With HSE06 hybrid DFT, we obtain for BaPbZr₂O₆ (Pmm2) ((100) biaxial strain, ε = +3%) a calculated band gap of 4.8 eV.